Crystal; Case; Theory; Remark; C_Q (e²qQ/h) of ⁷¹Ga [MHz]
amorphous InGaZnO4; "Ga atom (bonded to 6 O; 3.73 Å from the defect) at an O vacancy holding one H (charge +1; as H on metal; the missing O was bonded to 1 In, 1 Ga and 1 Zn; nearest metals Ga at 1.7 Å, Zn at 2.1 Å, In at 2.3 Å, Zn at 2.8 Å and Zn at 3.0 Å)"; HSE06 on r²SCAN geometries; "such values missed their lab check; a learned potential made the glass"; 9.6